First-principles data

DFT (r2SCAN) predicts that BaZn$_{2}$(AsO$_{4}$)$_{2}$ (R$\bar{3}$, #148) (at T = 300 K) has a phonon frequency at 50% of cumulative κ$_{lat}$ (grain size 100 nm) of 59 1/cm and a phonon frequency at 90% of cumulative κ$_{lat}$ (grain size 100 nm) of 215 1/cm. r2SCAN+U predicts that MgCoO2 (P21/m) (at 300 K) has a phonon frequency at 50% of cumulative κ$_{lat}$ (grain size 100 nm) of 130 1/cm and a phonon frequency at 90% of cumulative κ$_{lat}$ (grain size 100 nm) of 363 1/cm. r2SCAN+U gives Mg$_{2}$NbMoO$_{6}$ (R3, #146) (at T = 600 K) a frequency ω at which the normalized cumulative κ$_{L}$ reaches 50% of 79 1/cm and a frequency ω at which the normalized cumulative κ$_{L}$ reaches 90% of 180 1/cm. DFT (r2SCAN) gives Ca$_{3}$Al$_{2}$Ge$_{2}$ (Immm, #71) a maximum phonon energy of 52 meV. DFT (r2SCAN) gives InVO$_{2}$(SeO$_{3}$)$_{2}$ (Pm, #6) an average electronic dielectric constant of 4.08. DFT (r2SCAN) gives Sr2InGaO5 (Cmc21) (remark: signs depend on the cell's orientation) a Pockels coefficient r$_{23}$ of 1.14 pm/V, a Pockels coefficient r$_{33}$ of -1.00 pm/V, a Pockels coefficient r$_{42}$ of 0.53 pm/V, a Pockels coefficient r$_{51}$ of -0.29 pm/V and a Pockels coefficient r$_{13}$ of -0.12 pm/V. r2SCAN and r2SCAN+rVV10 predicts that Ba3Sr2CaTe6 (C2/m) has a static dielectric constant ε$_{0}$ of 11. HSE06 with spin–orbit coupling predicts that YMoB4 (Pbam) has a S$_{a}$ (undoped, 300 K) of -296 μV/K, a S$_{a}$ (undoped, 600 K) of -241 μV/K, a S$_{a}$ (undoped, 900 K) of -195 μV/K, a Seebeck coefficient along b at zero doping and T = 300 K of -666 μV/K, a Seebeck coefficient along b at zero doping and T = 600 K of -441 μV/K and a Seebeck coefficient along b at zero doping and T = 900 K of -322 μV/K.